DFT results

According to r2SCAN+rVV10, the reaction 1/2 H2(g) → H(surface) on initially bare Si0.5Ge0.5(100), with buckled dimers (p(2×2)), after adsorbing 13.1 H per nm² (1.23 nm² cell) (remark: this method missed its lab check on metals; a rebuilt layer, which a real surface needn't reach; one random arrangement of the alloy) has a mean reaction energy (from zero up to this coverage) of -0.44 eV and a mean reaction energy (from 9.8 per nm² up to this coverage) of 0.03 eV.
According to r2SCAN ΔSCF on r2SCAN+rVV10 geometries, a C atom (in C2H5Zn; bonded to 3 H and C) of the adsorbed product of the step ZnEt2 → ZnEt* + Et* on bare Ni(111) slab (adsorbed at an areal density of 1.20/nm²) (remark: not checked against measurements; the product may have lower forms; the hole is probably overscreened in this small cell; a charge-transfer final state, so the main line may lie higher) has a core-level C 1s binding-energy shift (relative to C bonded to 3 H and C in gaseous ZnEt2, after adding the adsorbate-free surface's work function) of -1.15 eV and a final-state (screening) part of the C 1s shift (relative to C bonded to 3 H and C in gaseous ZnEt2, after adding the adsorbate-free surface's work function) of -1.77 eV.